First-principles data

Cu-Al compound CuAl2 [I4/mcm], Zn randomly substituted for Al, 24.8 defects per 100 lattice sites, i.e. 37% of the Al sublattice by PBEsol => root-mean-square displacement of atoms from their ideal lattice positions 0.06 angstrom, greatest principal strain in any simulation cell with respect to the perfect crystal of equal volume, uncertain by ≤2 points 2.7 %
Ru-Al compound RuAl [Pm-3m], Ta randomly substituted for Al, 6.1 defects per 100 lattice sites, i.e. 12% of the Al sublattice by PBEsol => root-mean-square displacement of atoms from their ideal lattice positions 0.03 angstrom, greatest principal strain in any simulation cell with respect to the perfect crystal of equal volume, uncertain by ≤2 points 0.2 %
titanium silicide (TiSi2) [Fddd], W randomly substituted for Ti, 11.9 defects per 100 lattice sites, i.e. 36% of the Ti sublattice by PBEsol => root-mean-square displacement of atoms from their ideal lattice positions 0.04 angstrom, greatest principal strain in any simulation cell with respect to the perfect crystal of equal volume, uncertain by ≤2 points 1.1 %
Al-Sc compound Al3Sc [Pm-3m], Ti randomly substituted for Sc, 12.0 defects per 100 lattice sites, i.e. 48% of the Sc sublattice by PBEsol => root-mean-square displacement of atoms from their ideal lattice positions 0.04 angstrom, greatest principal strain in any simulation cell with respect to the perfect crystal of equal volume, uncertain by ≤2 points 0.2 %
molybdenum silicide (MoSi2) [I4/mmm], Mo randomly substituted for Si, 5% of Si sites or 3.2 defects per 100 total sites, initial magnetic moments parallel by PBEsol (remark: relaxed without spin) => root-mean-square displacement of atoms from their ideal lattice positions 0.09 angstrom, greatest principal strain in any simulation cell with respect to the perfect crystal of equal volume, uncertain by ≤2 points 0.6 %